First-principles data

cleavage of the LaH₂–OH bond in gas-phase LaH₂(OH) / B2GP-PLYP-D3(BJ)//ωB97X-D3(BJ) (remark: not checked against measurements) / bond dissociation energy at 0 K 5.41 eV
Al₂Y (space group #227), substitutional Al on the Y sublattice paired with a single Y vacancy / r2SCAN + transition-state theory with r2SCAN vibrations (remark: this method missed its lab check on diffusion in compounds) / log10 of the defect's own diffusion coefficient in cm²/s at 300 °C -16.1